Simulation summary

Formula & Space group & Functional & Formation energy [eV/atom] \\
\hline
CePdAs & P6$_3$/mmc & PET-OMat-S (machine-learned potential) & -1.12 \\